| crystal | theory | remark | result |
|---|---|---|---|
| amorphous (Hf₀.₆₇Ti₀.₃₃)O₂ | r2SCAN with HSE06's shift | a learned potential made the glass | computed Tauc gap 4.28 eV; refractive index at 633 nm 2.188 |
| amorphous magnesium aluminum silicon oxide (Mg₀.₆Al₀.₃₂Si₀.₀₈O₁.₂₄) | HSE06 | a learned potential made the glass | computed gap with tail states 4.64 eV |
| amorphous tin aluminum gallium zinc oxide (Sn₀.₃₇Al₀.₃Ga₀.₂Zn₀.₁₃O₁.₆₂) | r2SCAN+rVV10 | a learned potential made the glass | density 5.419 g/cm³; Young's modulus 126 GPa; mean coordination of the cations 5.10; mean bond length 1.959 Å; formation energy -2.19 eV/atom |
| glassy 72.6ZrO2·20.4La2O3·7Al2O3 | r2SCAN | a learned potential made the glass | static dielectric constant 25.3 |
| amorphous Hf76Mg19La5 oxide | r2SCAN | a learned potential made the glass | static dielectric constant 18.9 |
| amorphous Te-Ge-Se (31 at.% Ge and 21 at.% Se, balance Te) | r2SCAN with HSE06's shift | a learned potential made the glass; this method failed a lab check: Tauc gap, between like materials | computed Tauc gap 0.805 eV |
| amorphous Al51Ca27Ba22 oxynitride with 50% N | r2SCAN+rVV10 | a learned potential made the glass | density 3.779 g/cm³; Young's modulus 87.3 GPa; mean coordination of the cations 4.79; mean bond length 2.287 Å; formation energy -2.15 eV/atom |
| amorphous Ta40Hf28Al16Zr16 oxide | r2SCAN | a learned potential made the glass | static dielectric constant 17.3 |
| amorphous titanium lanthanum zirconium silicon oxide (Ti₀.₃₅La₀.₃₂Zr₀.₁₈Si₀.₁₅O₁.₈₄) | r2SCAN+rVV10 | a learned potential made the glass | density 4.826 g/cm³; Young's modulus 87.3 GPa; mean coordination of the cations 6.04; mean bond length 2.170 Å; formation energy -3.51 eV/atom |
| amorphous Sb19Ge12Se69 | a learned potential | - | density 4.626 g/cm³; number density 32.27 atoms/nm³ |
| amorphous Zr33Ta31Ti31Ge5 oxide | r2SCAN | a learned potential made the glass | static dielectric constant 21.4 |
| amorphous aluminum titanium silicon hafnium oxide (Al₀.₃₁Ti₀.₂₄Si₀.₂₃Hf₀.₂₂O₁.₈₄₅) | r2SCAN | a learned potential made the glass | static dielectric constant 11.9 |